transition-state theory on RPBE//r2SCAN+rVV10 gives the reaction Si2H6(g) + H* → Si2H5* + H2(g) (exchange with a surface group; the molecule's Si atom gives one of its own H atoms to the leaving group, and takes the surface's) at a surface Si atom at a step's edge on H-terminated Si(001)-(2×1) with nonrebonded SB steps (4.73 nm² slab cell) (remark: not checked against measurements) a decadic logarithm of the rate per available site in 1/s, from the gas phase over the barrier, at 1 Torr and 400 °C of -13.3, a decadic logarithm of the rate per available site in 1/s, from the gas phase over the barrier, at 1 Torr and 600 °C of -9.3, a decadic logarithm of the rate per available site in 1/s, from the gas phase over the barrier, at 1 Torr and 800 °C of -6.7 and a decadic logarithm of the rate per available site in 1/s, from the gas phase over the barrier, at 1 Torr and 1000 °C of -4.9. transition-state theory on HSE06-D3(BJ)//r2SCAN+rVV10 with a ωB97M-V cluster correction predicts that the etch step (*Ge)2(*GeCl)SiCl + HCl(g) → (*Ge)(*GeCl)SiCl2 + *GeH (HCl breaking the Si-Ge back bond) on Si0.5Ge0.5(100)-(2×1), with one Cl on each dimer atom (at the Si that starts bonded to Cl at 2.04, Ge at 2.38, Ge at 2.39 and Ge at 2.46 Å, whose 2.38 Å bond breaks, 1.22 nm² cell) (remark: r2SCAN+rVV10 missed its lab check on barriers; one random arrangement of the alloy) has a log base 10 of the number of barrier crossings per second per open site from the gas at 25 °C and 1 Torr of -25.8, a log base 10 of the number of barrier crossings per second per open site from the gas at 250 °C and 1 Torr of -13.6, a log base 10 of the number of barrier crossings per second per open site from the gas at 600 °C and 1 Torr of -6.9, a log10 of the elementary-step rate constant in s⁻¹ from the adsorbed state at T = 25 °C of -19.5 and a log10 of the elementary-step rate constant in s⁻¹ from the adsorbed state at T = 250 °C of -6.4. transition-state theory on rev-vdW-DF2//r2SCAN+rVV10 predicts that the reaction O-GaMe2* + NH2 → O-GaMe(CH2)* + NH3 (hydrogen abstraction by a radical; following O-H* + GaMe3 → O-GaMe2* + CH4; the grafted Ga is bonded to one O and one OH of the surface) on α-cristobalite SiO2(101) at a hydroxyl coverage of 4.9 nm⁻² (one OH per silanol Si) (periodic cell with a 1.63 nm² cross section) (remark: not checked against measurements; a lower path may exist; depends by tenths of an eV on whether the radical is hydrogen-bonded; depends on whether the radical takes a hydrogen bond) has a decadic logarithm of the rate of passage over the barrier (s⁻¹ per empty site) starting from gas at 1 Torr and 100 °C of 3.4, a decadic logarithm of the rate of passage over the barrier (s⁻¹ per empty site) starting from gas at 1 Torr and 200 °C of 3.2, a decadic logarithm of the rate of passage over the barrier (s⁻¹ per empty site) starting from gas at 1 Torr and 300 °C of 3.2, a decadic logarithm of the rate of passage over the barrier (s⁻¹ per empty site) starting from gas at 1 Torr and 400 °C of 3.2, a log10 surface reaction rate constant (s⁻¹, from the adsorbed state, 100 °C) of 7.1 and a log10 surface reaction rate constant (s⁻¹, from the adsorbed state, 200 °C) of 8.2. transition-state theory on RPBE//r2SCAN+rVV10 predicts that the reaction AsH3(g) → AsH2* + H* (dissociative adsorption) at the two atoms of one dimer (bare Si and bare Si) on clean Si(001)-(2×1) with one subsurface C atom just below the reaction site (2.36 nm² slab cell) (remark: r2SCAN+rVV10 missed its lab check on barriers) has a decadic logarithm of the rate per available site in 1/s, from the gas phase over the barrier, at 1 Torr and 400 °C of 0.6, a decadic logarithm of the rate per available site in 1/s, from the gas phase over the barrier, at 1 Torr and 600 °C of 1.1, a decadic logarithm of the rate per available site in 1/s, from the gas phase over the barrier, at 1 Torr and 800 °C of 1.4, a decadic logarithm of the rate per available site in 1/s, from the gas phase over the barrier, at 1 Torr and 1000 °C of 1.7 and a log10 k_ads→TS (k in s⁻¹) at 400 °C of 9.7.